Formula, Case, Functional, Remark, H–O separation at the saddle point for the bond that forms [Å], H–Si separation at the saddle point for the bond that forms [Å], Interatomic H–H distance at the TS for a bond that breaks [Å], d_TS(O–Si) of the bond cleaved in the reaction [Å], Lower bound on ν_imag of the transition state [cm-1], Zero-point energy difference between the transition state and the separated reactants [eV]
a-SiO2 with an OH site density of 4.1 sites/nm², "reaction CH3O3S* + H2 → MeSO3H + H* at a full inhibitor layer of methanesulfonic acid (bound by MeSO3H + OH* → CH3SO3* + H2O; 3.4 per nm²), 1.45 nm² cell", r2SCAN+rVV10, one patch of a glass that a learned potential made; the slab has a lower form, 1.24, 1.65, 0.96, 1.81, 593, 0.15